First-principles data

DFT-HSE06 predicts that Ti on Hf's site next to a vacancy of O in monoclinic HfO2 in P21/c (charge +1, spin 1/2, on the O site with 3 Hf at a mean 2.08 Å, about C1 symmetry, nucleus: Ti with 6 O at 1.96 to 2.28 Å, part of the defect and with the most spin) (remark: transition-metal guests' couplings missed their lab check; much of the isotropic part may be the PAW potential's error; the orbital term is left out, and may be large) has a principal ⁴⁷Ti hyperfine value (smallest in size) of 8.46 MHz, a principal ⁴⁷Ti hyperfine value (middle in size) of 10.5 MHz, a principal ⁴⁷Ti hyperfine value (largest in size) of 58.9 MHz and a core-polarization part of the isotropic ⁴⁷Ti hyperfine coupling of 55.7 MHz. PBE0-D3(BJ)//ωB97X-D3(BJ) gives the gas-phase ion-pair formation e⁻ + Rh(NMe2)3 → Rh(NMe2)2⁺ + NMe2⁻ + e⁻ (remark: not checked against measurements; the double hybrid and the other functionals disagree; a ground state's spin is unsure) a thermochemical threshold energy at 0 K of 8.59 eV.